With LDA, we obtain for CuAu-type Ga₀.₅In₀.₅As (+1% biaxial strain parallel to (001), zero out-of-plane strain) an energy relative to the unstrained cell of 2.195 meV/atom and a mean in-plane stress, positive in tension of 1.384 GPa. Calculations on Cu₃Ni₂ in C2/m (under uniaxial strain of -1% in the [100] direction) with r2SCAN yield an energy relative to the unstrained cell of 0.900 meV/atom and a uniaxial stress, positive in tension of -2.648 GPa. Calculations on YSeH in P-6m2 (under uniaxial strain of +1.2% in the [11-20] direction) with r²SCAN+rVV10 yield an energy relative to the unstrained cell of 1.159 meV/atom and a uniaxial stress, positive in tension of 1.921 GPa. Calculations on FeNi in C2/m (-1.5% (001) biaxial strain) with PBEsol (remark: doubtful) yield an energy relative to the unstrained cell of 5.498 meV/atom. Calculations on HfNbCr2Mo4 in P4/mmm (-1% uniaxial strain along [001]) with r2SCAN yield an energy relative to the unstrained cell of 1.463 meV/atom and a uniaxial stress, positive in tension of -3.053 GPa. With PBEsol, we obtain for ordered CdS₀.₂₅Se₀.₂₅Te₀.₅ in Pm (+2.4% (001) biaxial strain) an energy relative to the unstrained cell of 6.502 meV/atom and a mean in-plane stress, positive in tension of 1.546 GPa. Calculations on Mg3ZnO4 in P-43m (-1.5% biaxial strain in the (001) plane) with PBE+D3(BJ) yield an energy relative to the unstrained cell of 2.192 meV/atom and a mean in-plane stress, positive in tension of -1.550 GPa. Calculations on ZrSe2 in P-3m1 (-2% uniaxial strain along [1-100]) with LDA yield an energy relative to the unstrained cell of 3.379 meV/atom and a uniaxial stress, positive in tension of -2.215 GPa. Calculations on MoW₂NbSe₈ in Pmm2 (under uniaxial strain of -1% in the [001] direction) with rev-vdW-DF2 yield an energy relative to the unstrained cell of 1.054 meV/atom and a uniaxial stress, positive in tension of -1.660 GPa. With SevenNet-0 (machine-learned potential), we obtain for AlCoRu in Cmcm (+3% biaxial strain parallel to (001), zero out-of-plane strain) an energy relative to the unstrained cell of 27.14 meV/atom and a mean in-plane stress, positive in tension of 10.35 GPa. Calculations on Al₂YLaO₆ in R32 (+0.75% (10-10) biaxial strain) with MACE-MPA-0 (machine-learned potential) (remark: doubtful: the cells may differ in a second way, such as a distortion that only some of them made, so their differences needn't come from the stated change) yield an energy relative to the unstrained cell of 0.537 meV/atom and a mean in-plane stress, positive in tension of 2.325 GPa. With LDA, we obtain for ordered In₀.₁₂₅Ga₀.₈₇₅P in P3m1 (+3% biaxial strain parallel to (0001), zero out-of-plane strain) (remark: doubtful) an energy relative to the unstrained cell of 22.12 meV/atom.